Calculated properties

CdTl₃ICl₄ [C2/m, No. 12], S_Cl defect by r2SCAN+rVV10, against HSE06's band edges → dopant acceptor level above the valence-band top 0.59 eV, defect's deepest level, from the nearer band edge 0.59 eV
SnP₂N₄ [Cmm2, No. 35], Si_P defect by r2SCAN+rVV10, against HSE06's band edges → dopant acceptor level above the valence-band top 0.73 eV, defect's deepest level, from the nearer band edge 0.73 eV
Ga4Rh2O9 [P-3c1], Zn on Ga's site by r2SCAN, against HSE06's band edges → dopant acceptor level above the valence-band top 0.65 eV, defect's deepest level, from the nearer band edge 0.65 eV
Sn₄Zr₃HfO₁₂ [P1, No. 1], N_O defect by r2SCAN+rVV10, against HSE06's band edges → dopant acceptor level above the valence-band top 0.42 eV, defect's deepest level, from the nearer band edge 0.42 eV
Al₂AuAgO₄ [P-6m2, No. 187], N_O defect by r2SCAN, against HSE06's band edges → dopant acceptor level above the valence-band top 0.18 eV, defect's deepest level, from the nearer band edge 0.18 eV